Calculated properties

TASK gives CaBa₂Cl₆ [P6̄2m] a directional harmonic mean hole mass ⟨1/m_h*⟩⁻¹ of 1.414 m_0. HSE gives HfZr₂N [P6₃/mmc] (in the Zr₂TiN lattice) a computed band-gap energy of 0.00 eV. HSE predicts that Mn₂N [P6₃/mmc] has a computed band-gap energy of 0.00 eV. r²SCAN predicts that Ba₂H₃Br [P3̄m1] (shear strain of +3% between the [112̄0] and [11̄00] directions) has an ε(0) of 10.6.